Q: What does r2SCAN give for orthorhombic LiPrGe2 [#62]?
A: The partial DOS of Pr 5d states at E_F per eV and Pr atom is 0.60, the partial DOS of Ge 4s states at E_F per eV and Ge atom is 0.017 and the partial DOS of Ge 4p states at E_F per eV and Ge atom is 0.18.

Task: estimate the r²SCAN + spin-orbit coupling result for C10H10ClNO4 [P21/m].
Answer: spin-orbit-induced spin splitting in the valence band 0.00 meV, valence-band spin-splitting constant 0.00 eV Å, conduction-band spin splitting 0.00 meV and linear spin-splitting coefficient of the conduction band 0.00 eV Å

Q: What does r2SCAN give for orthorhombic Sc2RhB6 [#55]?
A: The average Bader volume of Sc is 9.3 Å3, the average Bader volume of Rh is 14.2 Å3 and the average Bader volume of B is 8.9 Å3.

Q: What does r²SCAN + spin-orbit coupling give for K2LiBS3 [C2]?
A: The bandgap (r2SCAN, SOC included) is 3.39 eV.

Task: estimate the r2SCAN result for CuPt2S4 [P2/m].
Answer: B_0 101 GPa

Task: estimate the HSE06 result for ZnGa2Te2Se2 [C2].
Answer: calculated E_gap 1.72 eV

Task: estimate the r2SCAN result for orthorhombic Dy2Rh3Si5 [#72].
Answer: bare intraband plasma frequency ħω_p 2.77 eV, minimum principal-axis bare plasma energy ħω_p,min 2.43 eV, first (lowest) plasmon energy 19.28 eV, solar-weighted absorptance of an optically thick sample 48 %, luminous transmittance T_lum for a 10 nm thin film 35 % and energy width ΔE of the hyperbolic window 0.00 eV

Task: estimate the r²SCAN+U result for trigonal MgCoTeO6 [#163].
Answer: electron density-of-states effective mass 7.0 mₑ, CB effective density of states at 300 K 4.6e+20 cm^-3, energy of the next same-spin conduction band above the lowest conduction band 0.00 eV, effective mass of holes 8.5 mₑ, DOS effective mass m*_DOS (holes) 13 mₑ and valence-band effective DOS at 300 K 1.2e+21 cm^-3

Q: What does r2SCAN give for trigonal TiVInC [#164]?
A: The magnitude of C_Q(V) is 0.961 MHz, the max. NQR freq. (V) is 0.206 MHz, the electric field gradient V_zz at In is -21.8 ×10²¹ V/m², the EFG asymmetry parameter η at the In site is 0.00, the magnitude of C_Q(In) is 408 MHz and the max. NQR freq. (In) is 67.9 MHz.

Task: estimate the r²SCAN+U result for monoclinic Ca2CrF6 [#14].
Answer: elastic tensor component C46 4.7 GPa

Task: estimate the r2SCAN result for orthorhombic Ho3ReO7 [#20].
Answer: elastic tensor component C11 207 GPa, elastic tensor component C12 91.0 GPa, elastic tensor component C13 113 GPa, elastic tensor component C22 318 GPa, elastic tensor component C23 130 GPa and elastic tensor component C33 320 GPa

Q: What does r²SCAN+rVV10 give for tetragonal CuMn2InSe4 [#121]?
A: The elastic tensor component C11 is 72.6 GPa, the elastic tensor component C12 is 51.2 GPa, the elastic tensor component C13 is 52.0 GPa, the elastic tensor component C33 is 75.0 GPa, the elastic tensor component C44 is 24.8 GPa and the elastic tensor component C66 is 25.4 GPa.